{"formula": "K₂CrO₄ (potassium chromium oxide)", "sg": "Cmcm", "xc": "DFT (PBE)", "calculated energy gap [eV]": 3.0}
{"formula": "tetragonal BiOCl", "sg": "P4/nmm", "case": "uniaxial [110] strain of +3%", "xc": "HSE06@PBE", "calculated energy gap [eV]": 3.6, "observed": "unstrained BiOCl (P4/nmm): band gap = 3.19 eV"}